Ba3Ti3O8 in P-1 / r²SCAN+U / G-modulus 83 GPa / modulus of elasticity in tension 206 GPa
TlAgBi₂SnSe₂S₃ in R3m / r²SCAN+rVV10 / G-modulus 20 GPa / modulus of elasticity in tension 52 GPa